According to PBEsol+DMFT, D019 Fe3Ge [P63/mmc] has a largest paramagnetic-state d-shell local moment at long times of 1.371 Bohr magnetons, a largest instantaneous d-electron local moment of 2.134 Bohr magnetons and a quasiparticle mass enhancement 1/Z of 3.436.